First-principles data

K-Li-Bi compound KLi2Bi (#59) | HSE06 | computed E_gap 0.77 eV
Ba5N2S2 (#12) | DD-RSH-CAM | computed E_gap 1.82 eV
ordered Mg0.4Cd0.2Zn0.4S (#119), +3% biaxial (001) strain at constant perpendicular cell length | TASK | computed E_gap 3.77 eV
PbLiNO (#160) | HSE06 | computed E_gap 0.73 eV
AgZn2Al (I-4m2) | HSE06 | computed E_gap 0.00 eV
ordered Cd0.5Hg0.5Se0.5Te0.5 (#160), under biaxial strain of +3% in the (0001) plane | HSE06 | computed E_gap 0.28 eV
sodium indium iodide Na3InI6 (#148) | HSE06 | computed E_gap 2.49 eV
La-Y-Co compound LaYCo (#71) | AM05 | computed E_gap 0.00 eV